Simulation summary

SrCoB in P4/nmm by r2SCAN+rVV10 -> single-crystal elastic constant C11 188 GPa, single-crystal elastic constant C12 27.6 GPa, single-crystal elastic constant C13 16.2 GPa, single-crystal elastic constant C33 78.7 GPa, single-crystal elastic constant C44 8.8 GPa, single-crystal elastic constant C66 73.4 GPa
BaAgO2 in P4/mmm by r2SCAN -> single-crystal elastic constant C11 223 GPa, single-crystal elastic constant C12 87.5 GPa, single-crystal elastic constant C13 40.9 GPa, single-crystal elastic constant C33 127 GPa, single-crystal elastic constant C44 35.1 GPa, single-crystal elastic constant C66 61.9 GPa
Sr2Ga3 in Cmcm by r2SCAN -> single-crystal elastic constant C11 66.4 GPa, single-crystal elastic constant C12 24.3 GPa, single-crystal elastic constant C13 17.3 GPa, single-crystal elastic constant C22 68.7 GPa, single-crystal elastic constant C23 21.5 GPa, single-crystal elastic constant C33 97.2 GPa
C20H34N6NiO4 in P-1 by r2SCAN+rVV10 -> single-crystal elastic constant C44 8.9 GPa, single-crystal elastic constant C55 15.3 GPa, single-crystal elastic constant C66 9.0 GPa, single-crystal elastic constant C14 -1.4 GPa, single-crystal elastic constant C15 1.9 GPa, single-crystal elastic constant C16 -1.3 GPa
As5Te7I in Cm by r2SCAN+rVV10 -> single-crystal elastic constant C44 25.7 GPa, single-crystal elastic constant C55 13.7 GPa, single-crystal elastic constant C66 11.5 GPa, single-crystal elastic constant C15 4.2 GPa, single-crystal elastic constant C25 -7.1 GPa, single-crystal elastic constant C35 1.0 GPa
Ti3Nb in Pmmn by r2SCAN -> single-crystal elastic constant C44 27.2 GPa, single-crystal elastic constant C55 5.9 GPa, single-crystal elastic constant C66 36.0 GPa
Ba2PtSi in P2_1/m by r2SCAN (remark: elastically unstable) -> single-crystal elastic constant C44 -0.2 GPa, single-crystal elastic constant C55 14.9 GPa, single-crystal elastic constant C66 -1.0 GPa, single-crystal elastic constant C15 0.0 GPa, single-crystal elastic constant C25 -2.9 GPa, single-crystal elastic constant C35 -1.1 GPa
Y4Al3 in P6/mmm by r2SCAN -> single-crystal elastic constant C11 120 GPa, single-crystal elastic constant C12 40.2 GPa, single-crystal elastic constant C13 33.6 GPa, single-crystal elastic constant C33 108 GPa, single-crystal elastic constant C44 45.9 GPa